Within HSEsol, Sr7Sc16TeSe32 (P-1) is found to have a V/N of 26.6 Å^3/atom.
La2Pd6Cu (Fm-3m) was studied in r²SCAN, where its shear modulus μ equals 12 GPa and its Young's modulus E equals 36 GPa.
Within a fit to the RPA's screening (on r²SCAN's bands), Sr6YAl(BO3)6 (R-3) is found to have an inverse screening length μ of 1.44 Å⁻¹.
Within r²SCAN+rVV10, La3BiTe3 (P213) is found to have a V/N of 32.6 Å^3/atom.